Relaxed structures from a DFT study of a regular O atom near the interface of Al2O3 on cation-terminated In0.5Ga0.5As(001)

They can include metastable forms and reference structures, such as a clean host or a free molecule. Learned potentials proposed many of the starting structures, and made any amorphous part.

A reaction's end (Al58As48Ga28H3In28O98, charge +1), relaxed in r2SCAN:
263
Lattice="11.849 0 0 0 11.7451 0 0.4268 0.5867 31.418" pbc="T T T"
In 6.54 5.648 0.027
In 0.505 0.104 0.093
Ga 9.096 3.132 0.089
O 7.903 10.602 0.147
Ga 2.679 3.32 0.249
In 11.44 6.615 0.277
In 6.155 0.064 0.479
Ga 2.941 9.163 0.874
Ga 8.999 9.284 0.865
As 4.409 4.748 1.518
As 7.675 1.816 1.667
As 10.277 4.708 1.655
As 1.721 1.674 1.842
As 1.572 7.462 1.834
As 7.563 7.473 1.757
As 10.582 10.782 1.896
As 4.452 10.627 2.023
In 0.081 3.23 3.116
In 5.957 3.281 3.077
Ga 9.059 0.377 3.227
Ga 3.137 6.085 3.191
Ga 8.919 6.075 3.243
In 6.037 8.967 3.293
In 0.123 9.118 3.321
Ga 3.046 0.353 3.408
As 1.728 4.636 4.635
As 7.683 10.544 4.623
As 4.508 1.806 4.722
As 10.353 1.847 4.717
As 7.56 4.633 4.697
As 4.373 7.592 4.736
As 10.336 7.574 4.675
As 1.726 10.55 4.8
In 6.091 0.254 6.123
In 0.142 6.134 6.109
Ga 9.005 9.081 6.126
In 0.085 0.319 6.161
Ga 3.084 3.224 6.154
Ga 8.968 3.237 6.181
In 6.02 6.143 6.169
Ga 3.074 9.084 6.228
As 7.647 1.729 7.643
As 1.721 1.761 7.628
As 4.429 4.678 7.643
As 10.374 4.695 7.613
As 1.699 7.6 7.644
As 7.631 7.636 7.614
As 4.475 10.566 7.627
As 10.355 10.552 7.611
Ga 3.096 0.286 9.067
Ga 9.018 0.268 9.093
In 6.042 3.208 9.087
In 11.961 3.221 9.091
Ga 3.074 6.14 9.089
Ga 9.019 6.172 9.056
In 6.041 9.091 9.103
In 11.94 9.083 9.081
As 7.662 4.7 10.525
As 1.712 10.56 10.517
As 4.448 1.748 10.565
As 10.391 1.729 10.575
As 1.698 4.707 10.566
As 4.45 7.587 10.557
As 10.373 7.598 10.573
As 7.653 10.548 10.569
Ga 3.032 9.049 11.947
In 0.168 0.273 12.039
In 6.096 0.317 12.016
Ga 3.079 3.241 11.984
Ga 9.035 3.253 11.984
In 6.088 6.15 12.027
Ga 9.001 9.06 12.011
In 11.973 6.155 12.077
As 4.439 10.507 13.338
As 1.724 1.83 13.492
As 7.675 1.842 13.474
As 10.397 4.649 13.545
As 4.447 4.694 13.467
As 7.695 7.578 13.547
As 1.696 7.664 13.547
As 10.395 10.503 13.456
Ga 3.09 11.966 14.733
Ga 9.133 0.374 14.808
In 5.953 9.043 14.844
Ga 3.078 6.141 14.924
In 6.031 3.266 14.964
Ga 9.05 6.079 15.048
In 11.974 3.221 15.09
In 11.832 9 15.06
As 7.7 10.585 16.049
As 1.632 10.704 16.213
As 4.52 1.556 16.278
As 4.495 7.557 16.42
As 10.436 1.597 16.511
As 7.68 4.579 16.537
As 1.765 4.756 16.48
As 10.408 7.433 16.685
H 6.97 11.375 17.109
Ga 2.904 9.067 17.439
Ga 3.042 2.972 17.59
Ga 8.809 9.065 17.583
In 6.422 6.451 17.823
In 0.487 0.472 18.05
Ga 9.001 2.93 17.983
O 1.535 7.991 18.159
In 0.463 6.198 18.311
O 7.346 8.199 18.389
In 5.844 1.414 18.555
O 1.638 2.165 18.586
O 7.922 1.645 18.911
O 4.434 3.282 18.894
H 9.791 3.825 18.974
O 2.752 10.059 19.091
O 8.722 10.189 19.123
O 3.393 5.936 19.516
Al 1.339 8.98 19.59
O 4.19 0.745 19.714
O 0.722 4.644 19.77
Al 4.624 4.784 19.806
O 6.101 5.785 19.808
Al 7.148 9.328 19.778
O 11.486 9.344 19.819
O 5.617 10.13 19.826
O 11.677 11.774 19.962
Al 1.136 2.976 20.072
Al 10.19 10.657 20.123
Al 4.021 10.768 20.159
O 11.786 6.977 20.465
Al 8.054 1.468 20.755
Al 4.255 2.21 20.787
O 6.249 2.174 20.775
O 11.463 2.511 20.825
O 2.284 8.29 20.924
Al 3.122 6.784 20.974
O 9.592 0.496 21.104
O 2.574 2.952 21.124
O 7.239 8.181 21.185
Al 0.45 5.534 21.256
Al 11.01 8.357 21.34
O 4.754 3.965 21.398
Al 6.226 6.706 21.369
O 9.604 9.566 21.421
O 8.56 3.092 21.497
Al 11.449 0.855 21.645
O 3.174 10.6 21.809
Al 6.712 3.658 21.892
O 7.36 11.921 21.905
Al 10.297 3.292 21.96
O 2.12 5.669 21.991
O 4.566 6.903 21.977
O 10.955 4.92 22.237
O 4.303 1.142 22.287
O 1.267 0.932 22.41
O 6.926 5.405 22.362
Al 2.179 9.217 22.445
Al 3.028 4.11 22.484
O 9.917 7.404 22.474
Al 8.505 8.548 22.491
O 0.366 9.053 22.516
Al 5.988 0.965 22.685
Al 9.009 11.469 22.802
Al 2.835 12.012 22.922
O 10.886 11.434 23.013
O 11.02 2.32 23.256
O 6.526 2.613 23.3
Al 10.282 6.043 23.507
O 1.596 3.757 23.632
O 2.897 8.1 23.635
O 4.162 4.749 23.704
O 8.558 9.954 23.668
Al 1.054 2.062 23.817
Al 3.819 6.561 23.814
O 7.616 7.67 23.825
Al 11.831 10.227 23.811
O 8.864 1.151 23.936
Al 7.274 5.972 24.045
O 1.834 10.362 24.053
O 8.957 5.168 24.242
O 2.784 1.281 24.409
O 11.765 6.367 24.444
O 6.223 12.158 24.413
Al 7.362 1.761 24.59
O 5.299 6.798 24.735
Al 1.181 5.116 24.76
Al 10.317 1.679 24.919
Al 8.184 8.928 25.096
Al 2.427 8.991 25.097
O 12.092 1.447 25.248
O 6.799 4.752 25.233
O 11.042 9.56 25.228
Al 5.039 4.646 25.256
O 2.64 5.943 25.258
O 6.37 9.528 25.397
O 9.49 7.561 25.546
Al 8.545 4.136 25.722
Al 11.419 7.775 25.711
O 10.251 3.36 25.8
Al 3.704 1.456 25.919
Al 5.414 8.145 25.902
Al 6.109 11.199 25.908
O 7.85 2.507 26.048
O 4.633 3.021 25.978
O 1.263 8.325 26.208
O 3.748 8.751 26.215
O 9.754 0.497 26.285
O 1.045 4.3 26.332
O 4.595 11.798 26.558
O 8.604 9.697 26.689
Al 10.297 10.506 26.698
Al 0.756 1.043 26.852
O 4.538 5.358 26.911
Al 2.632 5.101 27.039
Al 11.427 3.657 27.115
O 11.152 6.566 27.055
Al 9.386 6.654 27.058
O 6.587 7.459 27.085
O 12.113 11.168 27.063
O 2.406 1.482 27.155
O 6.97 12.047 27.243
O 8.713 5.053 27.254
Al 8.473 1.289 27.393
Al 2.619 8.093 27.602
Al 4.866 3.663 27.755
O 11.562 2.057 27.886
O 1.928 6.455 27.986
Al 7.641 8.839 28.038
Al 5.606 6.334 28.141
O 3.114 3.808 28.228
O 10.832 9.446 28.205
O 4.18 7.558 28.414
O 6.058 9.709 28.423
Al 5.434 12.105 28.386
O 4.927 2.09 28.483
O 8.737 2.683 28.531
O 6.259 4.626 28.496
Al 12.117 6.205 28.457
O 8.874 7.468 28.47
Al 12.235 10.392 28.614
Al 8.001 4.238 28.732
O 11.757 4.493 28.705
O 1.983 9.517 28.692
Al 3.096 1.95 28.786
O 9.269 12.07 28.849
O 3.727 11.901 29.171
Al 10.638 1.356 29.265
Al 5.207 8.569 29.433
Al 10 8.478 29.465
O 8.446 9.513 29.516
O 11.445 7.19 29.683
O 11.803 11.738 29.735
O 6.205 7.126 29.75
Al 3.037 10.468 29.779
Al 8.101 11.171 29.806
O 1.727 2.128 29.938
O 6.533 12.016 29.857
Al 0.648 3.537 30.042
O 8.334 4.766 30.443
O 10.904 2.662 30.574
O 4.199 9.378 30.594
H 4.138 3.258 30.69
O 1.503 4.654 31.082
O 10.469 8.82 31.182
O 2.158 10.763 31.27

A reaction's end (Al58As48Ga28H3In28O98, charge +1), relaxed in r2SCAN:
263
Lattice="11.849 0 0 0 11.7451 0 0.4268 0.5867 31.418" pbc="T T T"
In 6.536 5.645 0.018
In 0.486 0.111 0.076
Ga 9.097 3.138 0.091
O 7.899 10.606 0.139
Ga 2.677 3.312 0.24
In 11.435 6.62 0.271
In 6.149 0.067 0.468
Ga 2.931 9.167 0.866
Ga 8.993 9.286 0.859
As 4.409 4.738 1.514
As 7.675 1.812 1.663
As 10.28 4.71 1.654
As 1.717 1.666 1.833
As 1.571 7.46 1.827
As 7.563 7.468 1.75
As 10.58 10.778 1.892
As 4.451 10.623 2.015
In 0.082 3.223 3.111
In 5.956 3.272 3.076
Ga 9.057 0.37 3.224
Ga 3.137 6.078 3.184
Ga 8.918 6.07 3.241
In 6.034 8.96 3.286
In 0.12 9.112 3.317
Ga 3.045 0.346 3.401
As 1.732 4.626 4.63
As 7.684 10.532 4.619
As 4.509 1.793 4.72
As 10.355 1.837 4.713
As 7.563 4.623 4.696
As 4.375 7.581 4.731
As 10.339 7.564 4.675
As 1.729 10.539 4.797
In 6.092 0.238 6.122
In 0.146 6.12 6.107
Ga 9.006 9.068 6.125
In 0.087 0.307 6.158
Ga 3.086 3.211 6.152
Ga 8.971 3.222 6.179
In 6.022 6.131 6.167
Ga 3.076 9.07 6.224
As 1.727 1.745 7.627
As 7.652 1.71 7.641
As 4.434 4.662 7.642
As 10.382 4.675 7.611
As 1.707 7.581 7.644
As 7.636 7.619 7.614
As 4.483 10.544 7.628
As 10.36 10.536 7.609
Ga 9.025 0.248 9.094
Ga 3.105 0.266 9.063
In 6.045 3.185 9.084
In 11.968 3.202 9.095
Ga 3.08 6.121 9.093
Ga 9.025 6.151 9.052
In 6.045 9.065 9.11
In 11.945 9.064 9.077
As 7.672 4.673 10.52
As 1.726 10.533 10.511
As 4.453 1.725 10.566
As 10.402 1.705 10.581
As 1.709 4.684 10.573
As 4.461 7.555 10.572
As 10.383 7.572 10.568
As 7.66 10.526 10.57
In 0.195 0.251 12.035
In 6.101 0.294 12.016
Ga 3.086 3.213 11.995
Ga 9.042 3.23 11.985
In 6.095 6.1 12.036
Ga 3.041 9.026 11.952
Ga 9.01 9.031 12.003
In 11.982 6.134 12.079
As 4.437 10.495 13.344
As 10.425 10.465 13.436
As 1.738 1.8 13.509
As 7.681 1.819 13.477
As 4.472 4.633 13.493
As 10.407 4.624 13.546
As 7.709 7.538 13.54
As 1.711 7.634 13.554
Ga 9.167 0.346 14.767
In 5.95 8.999 14.813
Ga 3.125 11.964 14.775
Ga 3.094 6.098 14.918
In 6.041 3.198 15.024
In 11.975 3.192 15.096
Ga 9.061 6.045 15.053
In 11.847 8.974 15.069
As 7.751 10.519 15.978
As 1.631 10.697 16.225
As 4.572 1.463 16.371
As 4.501 7.535 16.413
As 10.415 1.568 16.506
As 1.813 4.686 16.47
As 7.688 4.561 16.554
As 10.429 7.393 16.692
H 7.022 11.342 17.025
Ga 2.906 9.048 17.427
Ga 3.086 2.909 17.643
Ga 8.844 9.047 17.569
In 6.448 6.465 17.816
Ga 8.931 2.842 17.992
In 0.472 0.476 18.053
O 1.534 7.986 18.149
In 0.536 6.157 18.278
O 7.335 8.248 18.382
In 5.918 0.795 18.607
O 1.616 2.162 18.593
O 7.89 1.524 18.933
O 4.356 3.321 18.964
H 9.723 3.695 19.016
O 2.797 10.009 19.1
O 8.75 10.226 19.081
O 3.368 6.008 19.523
Al 1.328 8.947 19.596
O 4.103 0.768 19.694
Al 7.192 9.408 19.745
O 5.726 10.44 19.665
O 0.716 4.657 19.773
Al 4.595 4.843 19.797
O 6.077 5.85 19.797
O 11.486 9.367 19.806
O 11.678 11.796 19.975
Al 1.138 2.988 20.08
Al 10.2 10.687 20.12
Al 3.977 10.814 20.167
O 11.825 7.017 20.469
Al 4.283 2.286 20.685
Al 8.047 1.49 20.77
O 6.245 2.163 20.829
O 11.46 2.534 20.825
Al 3.109 6.818 21.003
O 2.282 8.327 20.952
O 9.591 0.518 21.116
O 2.577 2.987 21.123
O 7.17 8.282 21.168
Al 0.454 5.559 21.255
Al 11.003 8.377 21.33
O 4.773 4.023 21.388
Al 6.211 6.754 21.365
O 9.584 9.578 21.388
O 8.555 3.12 21.488
Al 11.438 0.883 21.656
O 3.196 10.624 21.821
Al 6.694 3.699 21.886
O 7.357 11.932 21.912
Al 10.292 3.319 21.953
O 2.119 5.688 22.003
O 4.561 6.945 21.987
O 4.297 1.208 22.236
O 10.951 4.947 22.228
O 6.931 5.454 22.343
O 1.264 0.952 22.402
O 9.894 7.424 22.45
Al 3.035 4.123 22.482
Al 8.489 8.586 22.477
O 0.344 9.084 22.511
Al 2.161 9.252 22.47
Al 5.985 1.055 22.633
Al 8.998 11.504 22.813
Al 2.86 12.087 22.879
O 10.873 11.46 23.028
O 11.014 2.337 23.247
O 6.526 2.679 23.316
Al 10.272 6.071 23.495
O 1.595 3.775 23.632
O 2.885 8.118 23.643
O 4.162 4.771 23.705
O 8.56 9.978 23.662
Al 1.052 2.081 23.813
Al 3.811 6.582 23.829
O 7.607 7.701 23.802
Al 11.817 10.246 23.819
O 8.846 1.186 23.938
Al 7.266 6.002 24.037
O 1.809 10.365 24.062
O 8.951 5.191 24.23
O 6.192 0.459 24.383
O 2.789 1.304 24.392
O 11.757 6.39 24.435
Al 7.339 1.793 24.592
O 5.298 6.828 24.733
Al 1.175 5.137 24.754
Al 10.313 1.694 24.909
Al 8.18 8.947 25.089
Al 2.413 9.008 25.106
O 12.09 1.462 25.241
O 6.8 4.782 25.229
O 11.028 9.569 25.232
Al 5.043 4.648 25.251
O 2.633 5.961 25.259
O 6.365 9.551 25.386
O 9.476 7.569 25.537
Al 8.541 4.154 25.709
Al 11.411 7.789 25.709
O 10.245 3.374 25.786
Al 3.702 1.466 25.907
Al 5.407 8.171 25.903
Al 6.095 11.229 25.869
O 4.639 3.027 25.97
O 7.838 2.53 26.055
O 1.253 8.334 26.215
O 3.739 8.77 26.22
O 9.749 0.508 26.27
O 1.038 4.318 26.325
O 4.583 11.803 26.543
O 8.598 9.707 26.686
Al 10.289 10.518 26.7
Al 0.749 1.055 26.847
O 4.539 5.363 26.903
Al 2.629 5.112 27.034
O 11.143 6.577 27.048
O 2.402 1.492 27.141
Al 11.42 3.671 27.105
Al 9.377 6.662 27.05
O 6.583 7.476 27.08
O 12.103 11.18 27.06
O 8.718 5.056 27.25
O 6.959 12.059 27.215
Al 8.467 1.292 27.376
Al 2.611 8.102 27.603
Al 4.867 3.667 27.747
O 11.555 2.071 27.875
O 1.923 6.462 27.986
Al 7.635 8.848 28.033
Al 5.608 6.339 28.13
O 3.115 3.814 28.218
O 10.825 9.456 28.204
Al 12.111 6.212 28.449
O 4.177 7.563 28.406
O 6.053 9.718 28.425
Al 5.429 12.102 28.369
O 4.925 2.091 28.471
O 8.777 2.679 28.53
O 6.268 4.625 28.482
O 8.868 7.475 28.463
Al 12.222 10.41 28.614
Al 8.012 4.233 28.724
O 11.751 4.502 28.698
O 1.97 9.527 28.691
Al 3.093 1.954 28.774
O 9.255 12.062 28.825
Al 10.599 1.389 29.244
O 3.723 11.904 29.158
Al 5.202 8.572 29.429
Al 9.994 8.482 29.46
O 8.439 9.513 29.516
O 6.199 7.126 29.744
O 11.437 7.193 29.678
O 11.775 11.761 29.726
Al 3.031 10.474 29.772
Al 8.095 11.171 29.799
O 6.532 12.025 29.843
O 1.724 2.132 29.925
Al 0.644 3.541 30.031
O 8.333 4.761 30.436
O 10.899 2.673 30.57
O 4.19 9.382 30.587
H 4.137 3.251 30.682
O 1.502 4.651 31.077
O 10.465 8.824 31.177
O 2.15 10.772 31.262

A reaction's end (Al58As48Ga28H3In28O98, charge +1), relaxed in HSE06:
263
Lattice="11.849 0 0 0 11.7451 0 0.4268 0.5867 31.418" pbc="T T T"
In 6.513 5.652 0.032
In 0.518 0.093 0.1
Ga 9.078 3.13 0.073
O 7.885 10.588 0.139
Ga 2.674 3.308 0.242
In 11.418 6.616 0.276
In 6.153 0.048 0.483
Ga 2.942 9.154 0.855
Ga 8.981 9.273 0.854
As 4.412 4.73 1.524
As 10.272 4.7 1.649
As 7.666 1.807 1.664
As 1.715 1.67 1.845
As 1.56 7.461 1.825
As 7.55 7.461 1.763
As 10.577 10.768 1.885
As 4.453 10.611 2.024
In 0.073 3.225 3.113
In 5.959 3.269 3.081
Ga 9.058 0.371 3.221
Ga 3.13 6.08 3.183
Ga 8.918 6.067 3.243
In 6.033 8.958 3.3
In 0.118 9.113 3.318
Ga 3.047 0.345 3.406
As 1.719 4.632 4.63
As 7.677 10.539 4.622
As 4.509 1.799 4.722
As 10.354 1.839 4.714
As 7.555 4.627 4.698
As 4.371 7.582 4.735
As 10.339 7.569 4.674
As 1.718 10.544 4.798
In 6.089 0.248 6.122
In 0.14 6.129 6.107
Ga 9.003 9.076 6.125
In 0.083 0.315 6.159
Ga 3.079 3.22 6.15
Ga 8.967 3.229 6.18
In 6.017 6.136 6.168
Ga 3.07 9.078 6.225
As 7.64 1.723 7.642
As 1.713 1.757 7.625
As 4.43 4.672 7.641
As 10.377 4.689 7.611
As 1.691 7.595 7.643
As 7.624 7.63 7.612
As 10.357 10.548 7.61
As 4.476 10.561 7.624
Ga 3.094 0.282 9.064
Ga 9.017 0.263 9.093
In 6.039 3.202 9.084
In 11.96 3.217 9.09
Ga 3.071 6.137 9.089
Ga 9.016 6.167 9.053
In 6.04 9.087 9.099
In 11.939 9.08 9.078
As 7.655 4.694 10.522
As 1.707 10.556 10.516
As 4.449 1.743 10.563
As 10.394 1.725 10.574
As 1.692 4.703 10.567
As 4.453 7.587 10.557
As 10.376 7.595 10.569
As 7.646 10.544 10.568
Ga 3.031 9.047 11.949
In 0.169 0.273 12.037
In 6.091 0.313 12.013
Ga 3.077 3.235 11.984
Ga 9.032 3.248 11.982
In 6.085 6.146 12.021
Ga 9 9.056 12.008
In 11.972 6.156 12.073
As 4.439 10.508 13.344
As 1.72 1.824 13.498
As 7.666 1.836 13.473
As 4.448 4.694 13.463
As 10.398 4.65 13.538
As 7.691 7.569 13.54
As 1.691 7.662 13.547
As 10.401 10.501 13.45
Ga 9.131 0.365 14.802
In 5.957 9.037 14.833
Ga 3.089 11.962 14.75
Ga 3.078 6.139 14.924
In 6.032 3.271 14.957
Ga 9.054 6.079 15.047
In 11.972 3.227 15.08
In 11.836 9.007 15.057
As 7.699 10.569 16.043
As 1.624 10.705 16.233
As 4.525 1.573 16.284
As 4.5 7.559 16.413
As 10.429 1.612 16.497
As 7.673 4.584 16.533
As 1.755 4.755 16.482
As 10.419 7.434 16.678
H 6.949 11.362 17.083
Ga 2.906 9.061 17.448
Ga 3.035 2.978 17.603
Ga 8.806 9.05 17.585
In 6.413 6.447 17.829
In 0.462 0.495 18.038
Ga 8.986 2.93 17.985
O 1.538 7.988 18.171
In 0.465 6.201 18.315
O 7.346 8.185 18.391
In 5.836 1.44 18.558
O 1.633 2.164 18.593
O 7.904 1.65 18.916
O 4.428 3.282 18.905
H 9.781 3.826 18.976
O 2.774 10.045 19.099
O 8.728 10.167 19.123
O 3.392 5.929 19.531
Al 1.353 8.978 19.6
O 4.219 0.738 19.727
O 0.713 4.639 19.771
Al 4.618 4.778 19.825
O 6.093 5.779 19.808
Al 7.153 9.309 19.783
O 11.508 9.348 19.84
O 5.626 10.108 19.845
O 11.655 11.779 19.939
Al 1.139 2.976 20.081
Al 10.192 10.643 20.127
Al 4.038 10.76 20.169
O 11.785 6.97 20.461
Al 8.051 1.468 20.762
Al 4.261 2.205 20.802
O 6.252 2.188 20.783
O 11.469 2.505 20.835
O 2.291 8.285 20.932
Al 3.12 6.776 20.986
O 9.586 0.486 21.105
O 2.576 2.947 21.13
O 7.244 8.162 21.186
Al 0.445 5.529 21.256
Al 11.02 8.351 21.344
O 4.748 3.959 21.413
Al 6.225 6.693 21.371
O 9.607 9.544 21.412
O 8.568 3.086 21.502
Al 11.449 0.843 21.635
O 3.176 10.602 21.811
Al 6.72 3.649 21.902
O 7.361 11.93 21.914
Al 10.302 3.285 21.967
O 2.113 5.662 21.993
O 4.568 6.892 21.98
O 10.955 4.914 22.241
O 4.31 1.135 22.297
O 1.265 0.928 22.412
O 6.93 5.396 22.362
Al 2.184 9.218 22.448
Al 3.028 4.111 22.489
O 9.925 7.396 22.476
Al 8.512 8.534 22.488
O 0.373 9.041 22.522
Al 5.992 0.964 22.701
Al 9.015 11.467 22.8
Al 2.834 12.012 22.924
O 10.894 11.42 22.993
O 11.021 2.322 23.268
O 6.538 2.606 23.307
Al 10.286 6.04 23.513
O 1.6 3.754 23.637
O 2.904 8.098 23.631
O 4.158 4.755 23.708
O 8.562 9.946 23.654
Al 1.047 2.061 23.814
Al 3.823 6.561 23.817
O 7.62 7.666 23.826
Al 11.836 10.221 23.804
O 8.882 1.137 23.943
Al 7.284 5.967 24.045
O 1.836 10.354 24.047
O 8.96 5.17 24.25
O 2.783 1.274 24.413
O 11.765 6.363 24.449
O 6.239 12.156 24.424
Al 7.382 1.752 24.587
O 5.297 6.802 24.741
Al 1.185 5.117 24.759
Al 10.317 1.692 24.936
Al 8.19 8.93 25.09
Al 2.428 8.983 25.088
O 6.799 4.756 25.231
O 11.051 9.565 25.227
O 12.092 1.459 25.252
Al 5.038 4.661 25.259
O 2.64 5.946 25.256
O 6.377 9.535 25.405
O 9.497 7.567 25.543
Al 8.545 4.143 25.733
Al 11.42 7.778 25.709
O 10.254 3.372 25.814
Al 3.706 1.469 25.921
Al 5.417 8.152 25.904
Al 6.12 11.206 25.924
O 7.866 2.509 26.033
O 4.623 3.038 25.982
O 1.266 8.327 26.201
O 3.749 8.759 26.205
O 9.76 0.509 26.302
O 1.045 4.313 26.333
O 4.611 11.823 26.564
O 8.614 9.705 26.675
Al 10.306 10.514 26.693
Al 0.758 1.055 26.852
O 4.532 5.37 26.91
Al 2.629 5.112 27.035
Al 11.435 3.667 27.12
O 11.151 6.579 27.058
Al 9.386 6.666 27.056
O 6.588 7.468 27.087
O 12.115 11.181 27.06
O 2.408 1.489 27.154
O 8.702 5.074 27.256
O 6.98 12.06 27.256
Al 8.479 1.312 27.404
Al 2.623 8.103 27.591
Al 4.853 3.681 27.752
O 11.569 2.067 27.891
O 1.931 6.468 27.982
Al 7.65 8.854 28.027
Al 5.602 6.348 28.138
O 3.106 3.821 28.224
O 10.843 9.46 28.2
O 4.183 7.573 28.4
O 6.074 9.711 28.421
Al 5.438 12.139 28.387
O 4.921 2.114 28.488
O 8.688 2.709 28.522
O 6.241 4.646 28.495
Al 12.122 6.215 28.454
O 8.878 7.486 28.465
Al 0.399 10.399 28.602
Al 7.978 4.261 28.732
O 11.764 4.504 28.705
O 1.995 9.533 28.677
Al 3.093 1.964 28.783
O 9.273 12.11 28.872
O 3.735 11.916 29.164
Al 10.674 1.344 29.273
Al 5.214 8.577 29.419
Al 10.006 8.492 29.454
O 8.464 9.539 29.492
O 11.46 7.205 29.681
O 11.824 11.734 29.736
O 6.19 7.128 29.756
Al 3.05 10.48 29.764
Al 8.096 11.188 29.796
O 1.723 2.128 29.935
O 6.53 12.033 29.861
Al 0.646 3.537 30.039
O 8.309 4.775 30.449
O 10.896 2.669 30.562
O 4.203 9.384 30.577
H 4.139 3.244 30.686
O 1.5 4.641 31.086
O 10.447 8.802 31.18
O 2.174 10.77 31.256
